PdOsSc2 (space group Fm-3m) by r2SCAN with spin-orbit coupling => E_inv (r2SCAN, negative for inverted bands) -0.14 eV
Pt3Fe13 (space group Pm-3m) by r2SCAN meta-GGA => crystallographic density Dx 10.74 g/cc, formation energy with respect to competing phases 9 meV atom⁻¹, cohesive energy 5.02 eV per atom, DOS at the Fermi level 0.45 per eV per atom
Gd3ZnAlS7 (space group P63), temperature: 300, mass of: Zn, mass: 16.0 by Boltzmann equation in r2SCAN, with Zn's mass set to 16 => mean fractional linewidth ⟨Γ/ω⟩ at T = 300 K from the phonon BTE (r2SCAN, one element assigned a different mass) 2.04 %, off-diagonal share of the phonon thermal conductivity at 300 K from r2SCAN Boltzmann transport with one atomic species assigned a different mass 14.28 %, four-phonon contribution to the total scattering rate of heat-carrying phonons at 300 K with one element's mass modified (BTE, r2SCAN) 6.2 %, mean free path Λ50 at which the normalized cumulative κ_lat reaches 0.5 (r²SCAN BTE, one element's mass modified, T = 300 K) 31.0 nm
Pd4Ge (space group P-1) by r2SCAN, from the Fermi surface => average plasma frequency ωp 5.04 eV
InY3O6 (space group R-3), gap: G0W0 by r2SCAN with the gap of G0W0@r2SCAN, with independent particles => maximum principal long-wavelength index of refraction 1.87, Wemple–DiDomenico oscillator energy 10.9 eV
(103) Pr3AsSe2 surface (space group Immm) by r2SCAN meta-GGA => E_surf 0.61 J/m²
Ga4SnSb2Te (space group I-4), (110) surface by r2SCAN+rVV10 => E_surf 0.69 J/m²
(21-31) MoV6 surface (space group R-3) by r2SCAN meta-GGA => WF 4.83 eV
Ba2ZnSb2 (space group Ibam) by MPB, on r2SCAN with the gap of HSE06 (remark: the shortest wavelength that was tried) => minimum wavelength for anomalous GVD in a waveguide 1682 nm
SrSn3Te4 (space group P4/mmm) by r2SCAN+rVV10 with independent particles and HSE06's gap => polarization anisotropy of the absorption onset 0.09 eV, ion-clamped dielectric constant within the independent-particle approximation (IPA) 27.50, maximum theoretical power conversion efficiency (PCE) of a solar absorber layer 500 nm thick 14.7 %, absorption coefficient at 589 nm 100.12 per μm
TiAlFeO5 (space group Cmc2_1) by r2SCAN+U => modulus of elasticity in tension 228 GPa
MnCuCl3 (space group C2/m), temperature: 300 by r2SCAN+U+rVV10 => four-phonon scattering fraction for heat-carrying modes at 300 K from the Boltzmann transport equation with r2SCAN+U 19.3 %, phonon mean free path at 50% cumulative lattice thermal conductivity at 300 K (BTE, r2SCAN+U) 28.7 nm